DFT-HSE06 run on luzonite Ga3AlAs4 (space group P-43m), K on Al's site, an ordered alloy, with the pure elements as reservoirs (remark: not checked against measurements) finished: most stable charge state with the Fermi level at midgap = -2 e, defect formation energy of the +1 charge state for E_F at the valence band edge = 3.88 eV, defect formation energy of the -1 charge state for E_F at the valence band edge = 4.77 eV, defect formation energy of the -2 charge state for E_F at the valence band edge = 5.60 eV
DFT-r2SCAN run on MoN (space group Pnma), V migration by the vacancy mechanism, on Mo's site, paired with a vacancy of Mo, axes b < c < a finished: Bader charge on V at the saddle point = 1.48 e, m_V at the TS = 0.32 μ_B, saddle-point relaxation volume = -3.6 Å3, d_min(V-N) at the TS = 2.01 angstrom, d_min(V-Mo) at the TS = 2.41 angstrom
ωB97X-D3(BJ) run on gas-phase ligand exchange Rh(hfac)(CO)2 + BH3 → RhH(CO)2 + BH2OC(CF3)(CHC(CF3)(O)), hfac: hexafluoroacetylacetonate finished: entropy of reaction at 298 K and 1 bar = 49.8 J/(mol K), ΣZPE(products) − ΣZPE(reactants) = 7.6 kJ mol⁻¹
RPBE on rescaled rev-vdW-DF2 geometries run on substitutional Nb at the Co site 1.9 Å below the Co/Si-terminated CoSi2(110) surface, Nb does not stay on-site when relaxed (remark: the same calculation in rev-vdW-DF2 missed its lab check on pure metals) finished: substitution energy of Nb for Co relative to solid Nb and ferromagnetic bulk Co = 1.51 eV
a mean-field microkinetic model on r2SCAN+rVV10//rev-vdW-DF2 (worse than guessing on published processes) run on thermal ALD of Ni on Ni(111) from Ni(Me-amd)2, then CH3CH2I, then H2, doses: 10 Pa for 2 s then 100 Pa for 10 s then 100 Pa for 10 s, with 5 s purges, Me-amd: N,N'-dimethylacetamidinate (remark: this model missed its lab check; the model has no sink for the precursor's carbon, so any that stays limits growth; no growth of Ni; that may be false, as this functional puts deposition too far uphill) finished: net Ni growth per cycle at 100 °C = 0.00 atoms/nm², net Ni growth per cycle at 200 °C = 0.00 atoms/nm²
DFT-r2SCAN run on Lu7Pd2Te2 (space group Imm2, No. 44), structure optimized with r2SCAN, axes chosen so that b > c > a finished: ρλ along the a axis at constant λ = 11.9 ×10⁻¹⁶ Ω m², (ρ₀λ)_b, constant mean free path = 138 ×10⁻¹⁶ Ω m², resistivity–mean free path product for transport along c, constant-λ approximation = 78.9 ×10⁻¹⁶ Ω m², ρλ product (constant mean free path, from the direction-averaged conductivity) = 28.9 ×10⁻¹⁶ Ω m²
optB86b-vdW on r2SCAN geometries run on Ru2Al3 (space group I4/mmm), Li on Ru's site, rich limits set by the pure elements or spontaneous vacancies, ignoring other compounds (remark: not checked against measurements) finished: Li impurity formation energy in the Ru-rich limit, referenced to bulk Li = 1.41 eV, Li impurity formation energy in the Al-rich limit, referenced to bulk Li = -0.27 eV
DD-PBE0 on HSE06 geometries run on polar orthorhombic HfO2 (space group Pca21, No. 29), Mg-Sc pair (Mg_Hf–Sc_Hf), charge 0, spin 1/2, about C1 symmetry, nucleus: O with 2 Hf at 2.05 to 2.07 Å and 1 Sc at 2.16 Å, 2.67 Å from the atom with the most spin (remark: a lower, rearranged state exists; the electron may be partly the host's own) finished: a_iso(¹⁷O) = -6.92 MHz, uniaxial hyperfine constant b of the oxygen-17 nucleus (A∥ = a + 2b) = -8.91 MHz, ¹⁷O quadrupole coupling constant = 0.74 MHz, spin-up minus spin-down electron count in the atom's Voronoi cell = 0.050 electrons
G0W0@ωB97X-D3(BJ)//ωB97X-D3(BJ) run on gaseous W(NtBu)2, name: bis(tert-butylimido)tungsten (remark: not checked against measurements; spin-contaminated) finished: ionization energy of occupied level 1, counted from the highest, degenerate levels grouped = 6.9 eV, ionization energy of occupied level 2, counted from the highest, degenerate levels grouped = 9.0 eV, ionization energy of occupied level 3, counted from the highest, degenerate levels grouped = 9.4 eV, ionization energy of occupied level 4, counted from the highest, degenerate levels grouped = 10.1 eV, ionization energy of occupied level 5, counted from the highest, degenerate levels grouped = 11.8 eV, ionization energy of occupied level 6, counted from the highest, degenerate levels grouped = 12.3 eV
PBEsol ΔSCF on r2SCAN+rVV10 geometries run on OH-terminated amorphous SiO2 (4.1 OH nm⁻²), Si atom (in a molecule with no bond to the surface; bonded to F and 3 C) of intact adsorbed SiMe3F, surface coverage 0.69 nm⁻² (remark: its lab check passed, but had no case like this; one small patch, and a learned potential made the glass; the surface is metastable, as it has a lower form) finished: Si 2p3/2 core-level binding energy (CLBE, from the surface's pre-adsorption vacuum level, aligned to one measured peak) = 106.50 eV, ΔBE(Si 2p3/2) vs. the substrate peak = -2.09 eV
DFT-HSE06 run on HfZrO4 (space group Pc, No. 7), N-N pair (N_O–N_O), polar orthorhombic phase, Hf and Zr in alternate (001) planes, charge +3, spin 1/2, on the O site with 2 Hf and 1 Zr at a mean 2.11 Å and the O site with 2 Hf and 2 Zr at a mean 2.19 Å, about C1 symmetry, nucleus: O with 2 Zr at 2.14 to 2.31 Å and 2 Hf at 2.19 Å, 4.39 Å from the atom with the most spin finished: a_iso(¹⁷O) = -2.86 MHz, uniaxial hyperfine constant b of the oxygen-17 nucleus (A∥ = a + 2b) = -1.20 MHz, ¹⁷O quadrupole coupling constant = -0.67 MHz, quadrupolar asymmetry parameter η_Q = 0.28, spin-up minus spin-down electron count in the atom's Voronoi cell = 0.007 electrons, p-orbital spin population in the atom's PAW sphere = 0.005 electrons
RPBE on rescaled r2SCAN geometries run on OsAl (space group Pm-3m, No. 221), one I atom captured by the Os monovacancy (remark: not checked against measurements; the lowest interstitial has a host atom off its site, which may take a high barrier to reach; the small cell strains the interstitial, raising its energy) finished: log₁₀ c_v for 50% I trapping at 100 °C (c_v in vacancies per host atom) = -93.7, log₁₀ c_v for 50% I trapping at 400 °C (c_v in vacancies per host atom) = -51.9, log₁₀ c_v for 50% I trapping at 800 °C (c_v in vacancies per host atom) = -32.5
transition-state theory with Eckart tunneling on CCSD(T)//ωB97X-D3(BJ) run on insertion channel of the gas-phase SiHCl + SiH(CH3)3 reaction leading to CH3SiH(CH3)SiHClCH3 (remark: the same calculation in ωB97M-V missed its lab check on rates; may be far slower at low pressure) finished: base-10 logarithm of the limiting high-pressure rate constant k_∞ in cm³ molecule⁻¹ s⁻¹ at 100 °C = -25.8, base-10 logarithm of the limiting high-pressure rate constant k_∞ in cm³ molecule⁻¹ s⁻¹ at 200 °C = -23.5, base-10 logarithm of the limiting high-pressure rate constant k_∞ in cm³ molecule⁻¹ s⁻¹ at 300 °C = -22.0, base-10 logarithm of the limiting high-pressure rate constant k_∞ in cm³ molecule⁻¹ s⁻¹ at 400 °C = -20.9
BEEF-vdW on rev-vdW-DF2 geometries run on bare (1-102)-oriented α-Al2O3 substrate, ordered monolayer of the amine C6H7N (R-NH2 → RNH2*, R = phenyl), 4.11 × 10¹⁴ molecules/cm², 2 per cell (remark: this kind of calculation missed its lab check; such changes were mostly too negative) finished: ΔWF upon coating (vacuum-level offset, band bending not included) = -1.75 eV
ωB97M-V//ωB97X-D3(BJ) run on gas-phase dissociation SiMe2(NMe2)2⁺ → SiMe2(NMe2) + NMe2⁺ (rearranged) (remark: not checked against measurements) finished: energy change on dissociation at 0 K = 2.60 eV
harmonic transition-state theory on r2SCAN+rVV10//rev-vdW-DF2 run on reaction CHC* → CH* + C* on Sc/Si-terminated ScSi(010) (axes c < a < b) (remark: the same calculation in rev-vdW-DF2 missed its lab check on barriers) finished: log10 of the forward rate coefficient in s⁻¹ at 200 °C = -5.1, log10 of the forward rate coefficient in s⁻¹ at 300 °C = -1.9, log10 of the forward rate coefficient in s⁻¹ at 400 °C = 0.3, log10(k_rev/s⁻¹) at 300 °C, per site at unit coverages = 3.3
r2SCAN molecular dynamics run on bare wurtzite ZnO(10-10), recoil ejection of O from the surface, kick 25° from the outward normal at a random open azimuth to the O atom, which has 3 O-Zn bonds to the surface and is outermost, 1.34 nm² cell at 0 K, one trajectory after a recoil of 7.89 eV finished: outward z-displacement of O at time 6.59 fs = 0.57 angstrom, outward z-displacement of O at time 12.87 fs = 1.05 angstrom, outward z-displacement of O at time 20.38 fs = 1.51 angstrom, outward z-displacement of O at time 32.36 fs = 2.06 angstrom, outward z-displacement of O at time 46.27 fs = 2.54 angstrom, outward z-displacement of O at time 64.04 fs = 3.01 angstrom
HSE06 on r2SCAN geometries run on amorphous In2O3, O atom (bonded to 3 In; 2.86 Å from the defect) at an O vacancy holding one H (charge -1; as H on metal; the missing O was bonded to 3 In; nearest metals In at 1.7 Å, In at 1.9 Å, In at 2.2 Å, In at 3.3 Å and In at 3.7 Å) (remark: such values missed their lab check; a learned potential made the glass; the structure isn't a minimum in HSE06; it may ionize in a larger cell; metals trap two of the electrons, and in HSE06 such forms are almost never as stable as charge +1) finished: ¹⁷O quadrupole coupling constant (C_Q) = 5.95 MHz
r2SCAN on r2SCAN+rVV10 geometries run on amorphous MgSiO3, reaction Si-O + H2 → Si-H + H-O of one molecule with one Si-O bond, at one 1.65 Å bond picked for a low transition state, with the attacked Si bonded to 4 O, and the leaving O to 1 Si and 2 Mg at angles of 93° and 113° to the bond (remark: not checked against measurements; a learned potential made the glass; the search is unsure in glasses with a metal) finished: encounter complex energy relative to the infinitely separated molecule and glass = 0.21 eV
HSE06-D3(BJ)//r2SCAN+rVV10 run on amorphous InGaZnO4 surface with an OH density of 6.9 nm⁻², etch step *Zn + *OH + HF(g) + NH3(g) → *Zn-F + H2O(g) + NH3(g) (HF turning OH into H2O, with NH3 as the proton's relay, with its F going to Zn), 1.16 nm² supercell (remark: not checked against measurements; a higher saddle may lie on the way; one patch of a glass that a learned potential made; the saddle covers only a later part of the step; the surface is metastable, as it has a lower form) finished: ΔE‡ relative to the initial state = 0.05 eV, energy of the transition state relative to the isolated reactants = -1.69 eV
r2SCAN+rVV10 run on a free-standing (001) film of 6 cation layers cut from monoclinic (P21/c) Hf0.5Zr0.5O2, Hf and Zr in alternate planes, 2×1 cell, bare, doped with 1 Ti for Hf per 53 Å² cell, dopants in the second cation layer at the face with the lower vacuum level before doping (remark: not checked against measurements) finished: mean bond-vector displacement upon doping in cation plane 1, counted from the undoped film's higher-vacuum-level face = 0.00 angstrom, mean bond-vector displacement upon doping in cation plane 2, counted from the undoped film's higher-vacuum-level face = 0.00 angstrom, mean bond-vector displacement upon doping in cation plane 3, counted from the undoped film's higher-vacuum-level face = 0.01 angstrom, mean bond-vector displacement upon doping in cation plane 4, counted from the undoped film's higher-vacuum-level face = 0.04 angstrom, mean bond-vector displacement upon doping in cation plane 5, counted from the undoped film's higher-vacuum-level face = 0.14 angstrom, mean bond-vector displacement upon doping in cation plane 6, counted from the undoped film's higher-vacuum-level face = 0.11 angstrom
harmonic transition-state theory on RPBE//rev-vdW-DF2 run on the reaction Mo((CH3)3CN)2Cl2* → Mo(CH3C(CH2)(CH3)N)((CH3)3CN)Cl2* + H* on Mo(110) precovered with 9.1 CO per nm², 1.75 nm² cell (remark: the surface itself rearranges; the layer rearranges into a higher form than its reference, and a lower one may exist; any barrier to entering the layer is left out; may be too fast, as any rise to the separated fragments isn't counted) finished: base-10 logarithm of the reaction probability per incident gas molecule at 300 °C, if not blocked by the layer = -42.6
r2SCAN-D4//ωB97X-D3(BJ) run on the gas-phase dissociative ionization e⁻ + SbCl3(NHMe2) → SbCl3 + HNMe2⁺ + 2 e⁻ (remark: not checked against measurements) finished: thermochemical threshold at 0 K = 8.57 eV
rev-vdW-DF2 run on the reaction SiH3CH3* → SiH2CH3* + H* on Si-terminated TaSi2(10-12) precovered with 7.9 CH3O per nm², 1.53 nm² cell (remark: this method missed its lab check on clean surfaces' barriers; the layer has a lower arrangement that the search missed; the surface itself rearranges; counts from the reactant's rearranged layer; the top may be too high, as its layer is in a higher form than the reactant's; the search may have missed a lower arrangement of the layer; may include a further rebuilding of the surface; the barrier may be far too high, as the top wasn't joined to the reactant; any barrier to entering the layer is left out; no saddle, as the path falls straight to the products) finished: peak energy of the proposed reaction pathway with respect to the gaseous reactant = 0.11 eV